Calculated properties

AgGaSnSe4 (I-4) / r2SCAN's bands fitted to HSE06's (with spin-orbit coupling) / band gap of the bands used, in HSE06 with spin-orbit coupling: 1.76 eV
chalcopyrite lithium indium telluride (I4̄2d) / r2SCAN's bands fitted to HSE06's (with spin-orbit coupling) / band gap of the bands used, in HSE06 with spin-orbit coupling: 2.04 eV